DFT results

mBEEF gives a (010) slab of calcium zirconate (CaZrO3) (about 10 Å thick (on the ordered crystal's own axes), with Sr for the outermost Ca) an ionisation energy of 2.73 eV.

DFT-PBEsol gives a (110) film of IrCoCuAl (about 8 Å thick, with Ga for the outermost Al) a work function φ of 4.92 eV.

HISS predicts that a platinum-on-lithium substitution (Pt_Li) in NaLi2AsO4 (Pmn21) (12.5% Pt) has a theoretical largest spacing between adjacent energy levels near the Fermi level of 3.299 eV, a theoretical energy gap between occupied and unoccupied states of 3.299 eV, a net spin magnetic moment per cell of 1 μB and a maximum atom-resolved spin moment of 0.558 μB.

DFT-PBEsol gives the (110) surface of Zr2Ta3C5 (I4/mmm) (9.1 Å film) a work function φ of 3.57 eV.

DFT-PBEsol gives a titanium-on-chromium substitution (Ti_Cr) in C11b Cr2Al (1 in 18) a N(E) within ~0.4 eV of EF of 0.778 states/eV per atom.

r²SCAN+SOC gives La2Ir4GaSi3 (P-4m2) a N(E) within ~0.4 eV of EF of 0.502 states/eV per atom.

DFT-r2SCAN predicts that the Zr2TiAl3(10-10) surface (P63/mmc) (4.7 Å film) has a mean NN distance of 2.738 Å, a distance between the top and bottom atomic planes of the slab of 3.291 Å and a minimum distance between any two atoms of 2.627 Å.

SG4 predicts that Na substituting for In (site 1 of 2) in InSb-IV (Cmcm) (1 in 12) (remark: doubtful: it includes the strain energy of another functional's geometry) has a substitution energy E_sub of 0.12 eV.

DFT-HSE06 gives a neutral Al-on-Cu antisite (next to 8 Al, 3 Cu and 3 Ni) in CoNi2Cu3Al6 (Cmmm) (24-atom cell, from the pure elements) (remark: doubtful: it includes the strain energy of another functional's geometry) a formation energy E_f of 1.32 eV.

r²SCAN+D3(BJ) gives a neutral Bi vacancy in CaCu2Bi2O4Se2 (I4/mmm) (33-atom cell) a N(E) within ~0.4 eV of EF of 0.695 states/eV per atom.

DFT-HSE06 predicts that the Mg2Lu Laves phase(10-10) surface (5.1 Å film) has a theoretical band-gap energy of 0.00 eV.

MACE-MPA-0 (machine-learned potential) gives a cobalt-on-palladium substitution (Co_Pd) in SmPdP (P63/mmc) (1 in 8) a substitution energy E_sub of 0.69 eV.